Simulation summary

## MgZrRhCu (space group F-43m), V_Mg^0, 32-atom simulation cell
PBEsol results
electronic density of states near the Fermi level (within about 0.4 eV): 0.715 states/eV per atom

## Co3Ni3Cu (space group P6_3/m), V_Ni^0, 28-atom simulation cell
r2SCAN results
electronic density of states near the Fermi level (within about 0.4 eV): 0.910 states/eV per atom
near-EF spin polarization: -67.77 %
net spin magnetization integrated over the cell: 30.94 μ_B
maximum atom-resolved spin moment: 2.046 μ_B

## ordered Nb2In0.5Al0.5C (space group Amm2)
PBEsol results
electronic density of states near the Fermi level (within about 0.4 eV): 0.404 states/eV per atom

## TiSnPt2Se8 (space group P-1), Cl substituting for Se (site 4 of 4), 1 in 16
LDA results
electronic density of states near the Fermi level (within about 0.4 eV): 0.299 states/eV per atom

## Mo3VS6Se2 (space group Cm), neutral interstitial vanadium, 24-atom simulation cell
OFR2 results
remark: doubtful: the cells may differ in a second way, such as a distortion that only some of them made, so their differences needn't come from the stated change
electronic density of states near the Fermi level (within about 0.4 eV): 0.282 states/eV per atom

## AuSn3Te4 (space group R3m), C_i^0, 32-atom simulation cell
r²SCAN+SOC results
electronic density of states near the Fermi level (within about 0.4 eV): 0.379 states/eV per atom

## Sn5Ge7 (space group Cm)
LDA results
electronic density of states near the Fermi level (within about 0.4 eV): 0.089 states/eV per atom

## Cu5Al4 (space group I4/mmm)
PBEsol results
electronic density of states near the Fermi level (within about 0.4 eV): 0.315 states/eV per atom